Simulation summary

We ran r2SCAN on Sr₂PdCuN (P4/mmm, tetragonal) and found that its imaginary part of the interband dielectric function at 0.5 eV is 15, its imaginary part of the interband dielectric function at 0.75 eV is 11, its imaginary part of the interband dielectric function at 1 eV is 10, its imaginary part of the interband dielectric function at 1.25 eV is 12, its imaginary part of the interband dielectric function at 1.5 eV is 12 and its imaginary part of the interband dielectric function at 2 eV is 14. When MgSnSb (P21/m) is calculated with r2SCAN+rVV10, the imaginary part of the interband dielectric function at 0.5 eV is 19, the imaginary part of the interband dielectric function at 0.75 eV is 12, the imaginary part of the interband dielectric function at 1 eV is 8.5, the imaginary part of the interband dielectric function at 1.25 eV is 9.0, the imaginary part of the interband dielectric function at 1.5 eV is 13 and the imaginary part of the interband dielectric function at 2 eV is 16.